First-principles data

We ran LDA on Ag substituting for Mn in a sheet of Ca2MnI6 (1 in 4) (remark: doubtful: the moment doesn't fit the electron count, so bands are partly filled on this k-mesh) and found that its total spin magnetic moment of the cell is 15.83 Bohr magnetons and its maximum local spin moment is 4.745 Bohr magnetons.
When a neutral vacant I site in Cs2ZrBr5I [I4mm, tetragonal] (36-atom supercell, elemental reference states) is calculated with PBEsol, the E_form is 2.42 eV.
We ran BLYP on a neutral vacant Ba site in Ba2RuH6 [Fm-3m, cubic] (36-atom supercell, elemental reference states) and found that its E_form is 4.96 eV.
When a neutral H interstitial defect in Ir2RhGa4 [I4/mmm, tetragonal] (periodic cell with 28 atoms) is calculated with r2SCAN, the near-Fermi-level density of states (DOS, window half-width ≈ 0.4 eV) is 0.393 states/eV per atom.
When Zn substituting for Ga in YRhGa [Pnma, orthorhombic] (1 in every 8 substituted) is calculated with PBEsol, the near-Fermi-level density of states (DOS, window half-width ≈ 0.4 eV) is 0.581 states/eV per atom.
When a neutral Zr vacancy in LiZrNiIn [F-43m] (32-atom cell) is calculated with HSE06, the calculated widest DOS gap near the Fermi level E_F is 0.296 eV and the calculated gap between the highest occupied and lowest unoccupied levels is 0.000 eV.
We ran PBEsol on a neutral vacant Ti site in TiMnRhSn [F-43m, cubic] (32-atom supercell, elemental reference states) and found that its E_form is 3.32 eV.
When HfSn2SiO8 [Immm, orthorhombic] is calculated with PBEsol, the mean clamped-ion dielectric constant is 4.399 and the orientationally averaged refractive index in the long-wavelength limit is 2.097.
When a thin film exposing the (001) face of HfNb2Ge (~8 Å thick, indexed on the ordered crystal's axes, outermost Nb replaced by Zr) is calculated with BEEF-vdW, the workfunction is 4.10 eV.
We ran r2SCAN on Al2AsBi [I-42d, tetragonal] and found that its lattice parameter a is 6.023 angstrom and its cell parameter along the c axis is 11.95 angstrom.
When a neutral Al vacancy in GaAlNAs [P2221] (32-atom cell, from the pure elements) is calculated with r2SCAN+D3(BJ)-ATM, the E_form is 2.64 eV.
When the (0001) La2Pd6B surface [P-3m1, trigonal] (thickness t = 21.2 Å) is calculated with PBEsol, the near-Fermi-level density of states (DOS, window half-width ≈ 0.2 eV) is 0.344 states/eV per atom.
When Ti2MoFe [P4/mmm, tetragonal] is calculated with HISS, the near-Fermi-level density of states (DOS, window half-width ≈ 0.2 eV) is 0.667 states/eV per atom and the mean magnitude of the group velocity on the Fermi surface is 5.596 10⁵ m/s.
When Co4P4Te3Se [Pc, monoclinic] is calculated with WC (remark: doubtful: it includes the strain energy of another functional's geometry), the formation enthalpy is -0.35 eV per atom.
We ran LDA on Si substituting for In in Y4InSnC2 [P-6m2, hexagonal] (1 in every 4 substituted) and found that its near-Fermi-level density of states (DOS, window half-width ≈ 0.4 eV) is 0.508 states/eV per atom.
When the (100) surface of ScZrTaO6 [P42nm] (9.6 Å film) is calculated with r2SCAN+D3(BJ), the calculated band-gap energy is 4.08 eV.